Task: estimate the MGGAC result for FrAgF5 in No. 12 (+2% biaxial strain in the (010) plane, other dimensions held).
Answer: N(E) within ~0.2 eV of EF 0.078 states/eV per atom

Task: estimate the r²SCAN result for Pd (palladium) in No. 225 (+1.5% biaxial strain in the (111) plane, other dimensions held).
Answer: N(E) within ~0.2 eV of EF 2.210 states/eV per atom, average electron speed at the Fermi level 2.850 10⁵ m/s, free-carrier plasma energy averaged over all directions 7.149 eV, free-carrier plasma energy in the ab plane 7.059 eV, ħω_p,c 7.324 eV and orientationally averaged ρλ figure of merit 4.569 10⁻¹⁶ Ω m²
In experiments on unstrained Pd (Fm-3m), the plasma energy is 6.5 eV (crystalline, Drude range up to 0.16 eV, damping 0.16 eV, optical), the plasma energy is 6.5 eV (crystalline, Drude fit) and the plasma energy is 5.67 eV (from infrared Drude fit, optical).

Q: What does BEEF-vdW give for Sr2PdSn3 in No. 8?
A: The N(E) within ~0.2 eV of EF is 0.410 states/eV per atom.

Q: What does optB88-vdW give for Cu2ZnSnSeTe3 in No. 8?
A: The N(E) within ~0.2 eV of EF is 0.092 states/eV per atom.